DFT results

formula, space group, system, method, remark, result
tetragonal La₂Rh₂Au, P4/mbm, -, PBEsol+DMFT, -, maximum long-time d-shell magnetic moment in the paramagnetic phase 0.032 Bohr magnetons; highest instantaneous on-site magnetic moment of the d electrons 1.167 Bohr magnetons; mass enhancement m*/m 1.060
hexagonal AuCoO₂, P6₃/mmc, -, DSH, -, theoretical E_gap 1.9 eV
tetragonal Mo₅Pt₄, I4/mmm, -, r²SCAN, -, lattice constant a 8.418 Å; c-axis length 3.889 Å; density ρ 15.19 g/cc; mean nearest-neighbor separation 2.726 Å; shortest nearest-neighbor distance 2.698 Å
TiNiSi-type TiPtGe, -, "(001) slab, 15.0-Å-thick slab", HSE, -, WF 4.5 eV
orthorhombic Ru₄Si₃Ge₃, C222, -, r²SCAN, -, volume per atom 15 Å³/atom
orthorhombic SrPdIn, Pnma, -, HSE, -, theoretical E_gap 0.0 eV
orthorhombic silica, Cmc2₁, "point defect F_O (site 2 of 5), 1/16 substitution", GGA-PBEsol, doubtful: the cell isn't fully relaxed, substitutional energy 3.7 eV
orthorhombic copper germanium sulfide, Cmc2₁, "(100) slab, 11.0-Å-thick slab", HISS, -, CBM depth below vacuum 3.7 eV
hexagonal Ti₃Co₂Ga₃, P6̄2m, "(101̄0) slab, 22.8-Å-thick slab", GGA-PBEsol, -, density of electronic states g(E) within roughly 0.2 eV on either side of the Fermi level 0.674 states/eV per atom
MnGa2O4, C2/m, "(110) surface, 8.6 Å film", r²SCAN+rVV10, not the ground state, theoretical E_gap 0.6 eV
TaNb9, P4/mmm, "(101) surface, 6.4 Å film", AM05, -, WF 3.1 eV
tetragonal Ca₂Ni₃As₄, P4mm, "point defect Pb_As (5-fold site), 1/16 substitution", r²SCAN, -, lattice constant a 4.100 Å; c-axis length 9.653 Å; mean dopant-site bond length (CN = 5) 2.652 Å; change in cell volume per atom 2.552 %
Au2SnSb, R-3m, "(11-20) surface, 4.1 Å film", r²SCAN+SOC, -, density of electronic states g(E) within roughly 0.2 eV on either side of the Fermi level 0.395 states/eV per atom
orthorhombic Cd₄HgS₄Te, Imm2, -, HSEsol, -, theoretical E_gap 1.0 eV
Pd2AgGa, P4/mmm, "(110) surface, 8.2 Å film", HSE, doubtful, density of electronic states g(E) within roughly 0.2 eV on either side of the Fermi level 0.218 states/eV per atom
cubic MgVRuCo, F4̄3m, "neutral point defect Vac_Co, supercell size: 32 atoms", r²SCAN, -, "avg. 1NN radial relaxation around the defect (+ outward, − inward) -0.043 Å; maximum host-atom displacement 0.105 Å"
orthorhombic Mg₄Zn₄SeTe₇, Pmm2, -, GGA-PBEsol, -, volume per atom 30 Å³/atom
HfTaAg, P4/nmm, "Zr substituting for Ta, 1 in 8", r²SCAN+SOC, -, density of electronic states g(E) within roughly 0.4 eV on either side of the Fermi level 0.807 states/eV per atom
monoclinic Cd₂Zn₃S₅, C2, "(100) slab, 13.2-Å-thick slab", HSE, -, E_surf 0.9 J/m²
cubic RuIr₃, Pm3̄m, "(111) slab, 11.0-Å-thick slab", HSE, -, density of electronic states g(E) within roughly 0.2 eV on either side of the Fermi level 0.865 states/eV per atom
tetragonal MgLa₂Zn₄Si₃, P4̄m2, "point defect Ni_Zn (site 3 of 3), 25% Ni substitution", r²SCAN, -, lattice constant a 4.219 Å; c-axis length 10.43 Å; mean dopant-site bond length (CN = 5) 2.415 Å; change in cell volume per atom -3.446 %
rhombohedral TiCoAl₂, R3m, -, EAM (force field), doubtful: it relaxed to a cell whose proportions differ from the given one's by over 8%, VRH shear modulus G 38.14 GPa; VRH Young's modulus 100.4 GPa; elastic stiffness constant C11 159.9 GPa; elastic stiffness constant C12 73.02 GPa; elastic stiffness constant C13 53.00 GPa; elastic stiffness constant C33 144.2 GPa
tetragonal LaAl₃Si, I4mm, "point defect Ga_Al (5-fold site), 1/15 substitution", vdW-DF-cx, doubtful: it includes the strain energy of another functional's geometry, substitutional energy -0.4 eV
cubic HfCoNiGa, F4̄3m, -, GGA-PBEsol, -, elastic stiffness constant C44 78.79 GPa; max. atomic spin moment ms 0.000 Bohr magnetons; VRH Poisson's ratio 0.371; polycrystalline longitudinal sound velocity 4.734 km s⁻¹; isotropic aggregate VS 2.145 km s⁻¹; elastic Debye temperature θD 303.6 K